PBEsol ΔSCF on r2SCAN+rVV10 geometries predicts that an F atom (in F5W; bonded to W) of the adsorbed product of the step O-H* + WF6 → O-WF5* + HF on hydroxylated wurtzite ZnO(10-10) with 3.0 on-top OH, 3.0 μ-OH and 3.0 H2O per square nanometre (coverage 0.75 per nm²) (remark: its lab check passed, but had no case like this; the product may have lower forms; less sure, as electrons probably drifted into a level that the hole pulls down) has a F 1s binding energy (referenced to the vacuum level of the adsorbate-free surface, calibrated to one measured line) of 689.71 eV.
PBEsol ΔSCF on r2SCAN+rVV10 geometries predicts that an F atom (bonded to Xe, and to Hf of the surface) of intact adsorbed XeF2 on clean m-HfO2(001) (coverage 0.95 per nm²) (remark: its lab check passed, but had no case like this; the surface is metastable, as it has a lower form; at best metastable, as a reacted form is lower; less sure, as electrons probably drifted into a level that the hole pulls down) has a F 1s binding energy (referenced to the vacuum level of the adsorbate-free surface, calibrated to one measured line) of 691.09 eV.